Simulation summary

second transition state in the aqueous cleavage of the Si-N bond of Si(OH)3-NH2 (a cluster model of silicon nitride) by water (helped by F⁻), 3 further explicit waters, etchant at 1 mol/L, associative path; at this point: Si-N breaks and H transfer
functional: ωB97M-V/SMD//B3LYP-D4
Si-N Wiberg bond order (bond to the leaving group): 0.21
net atomic charge of the silicon centre from intrinsic atomic orbitals: 1.84 e
charge of the departing N atom in the intrinsic atomic orbital basis: -0.80 e